Computed values

- triclinic distrontium divanadate (Sr2V2O7) (P-1), T/K = 600: r²SCAN phonon frequency below which 50% of the heat is carried for a grain size of 100 nm 56 cm^-1, phonon frequency below which 90% of the heat is carried for a grain size of 100 nm 554 cm^-1
- KBPO4F (Cc), at 600 K: r²SCAN phonon frequency below which 50% of the heat is carried for a grain size of 100 nm 277 cm^-1, phonon frequency below which 90% of the heat is carried for a grain size of 100 nm 637 cm^-1
- MgZnNiF6 (P-31c), at 300 K: r2SCAN+U phonon frequency below which 50% of the heat is carried for a grain size of 100 nm 86 cm^-1, phonon frequency below which 90% of the heat is carried for a grain size of 100 nm 222 cm^-1
- tetragonal Mg4VO5 (I4/m), T/K = 600: r2SCAN+U phonon frequency below which 50% of the heat is carried for a grain size of 100 nm 190 cm^-1, phonon frequency below which 90% of the heat is carried for a grain size of 100 nm 354 cm^-1
- Y3RuO7 (C2221), at 300 K: r²SCAN phonon frequency below which 50% of the heat is carried for a grain size of 100 nm 112 cm^-1, phonon frequency below which 90% of the heat is carried for a grain size of 100 nm 361 cm^-1
- orthorhombic Ba3CoRu2O9 (Cmcm), T/K = 600: r2SCAN+U phonon frequency below which 50% of the heat is carried for a grain size of 100 nm 63 cm^-1, phonon frequency below which 90% of the heat is carried for a grain size of 100 nm 317 cm^-1
- tetragonal MgCdGe2As4 (I-4), T/K = 600: r2SCAN+rVV10 phonon frequency below which 50% of the heat is carried for a grain size of 100 nm 47 cm^-1, phonon frequency below which 90% of the heat is carried for a grain size of 100 nm 131 cm^-1
- orthorhombic NaEuGeO4 (Pnma), T/K = 300: r²SCAN phonon frequency below which 50% of the heat is carried for a grain size of 100 nm 62 cm^-1, phonon frequency below which 90% of the heat is carried for a grain size of 100 nm 148 cm^-1
- orthorhombic La3NS3 (Pnma), T/K = 600: r²SCAN phonon frequency below which 50% of the heat is carried for a grain size of 100 nm 55 cm^-1, phonon frequency below which 90% of the heat is carried for a grain size of 100 nm 163 cm^-1
- monoclinic vanadium disulfate (V(SO4)2) (C2/m), T/K = 300: r2SCAN+U+rVV10 phonon frequency below which 50% of the heat is carried for a grain size of 100 nm 83 cm^-1, phonon frequency below which 90% of the heat is carried for a grain size of 100 nm 349 cm^-1
- Sr3CoInO6 (R-3c), at 300 K: r2SCAN+U phonon frequency below which 50% of the heat is carried for a grain size of 100 nm 89 cm^-1, phonon frequency below which 90% of the heat is carried for a grain size of 100 nm 213 cm^-1
- GaAlO3 (Pna21), at 600 K: r²SCAN phonon frequency below which 50% of the heat is carried for a grain size of 100 nm 82 cm^-1, phonon frequency below which 90% of the heat is carried for a grain size of 100 nm 378 cm^-1